DFT results

| compound | space group | case | functional | r2SCAN superconducting transition temperature from isotropic Eliashberg theory including any spin-orbit correction [K] |
|---|---|---|---|---|
| Ti₂RuRh intermetallic | Fm3̄m, cubic | spin-orbit: if heavy | isotropic Eliashberg theory in r2SCAN | 5.5 |
| TiNbRu2 | Fm-3m | spin-orbit: if heavy | isotropic Eliashberg theory in r2SCAN | 15.9 |
| Ti3NbC2N2 | R-3m | spin-orbit: if heavy | isotropic Eliashberg theory in r2SCAN | 8.6 |
| beta-MoB | Cmcm, orthorhombic | spin-orbit: if heavy | isotropic Eliashberg theory in r2SCAN | 4.3 |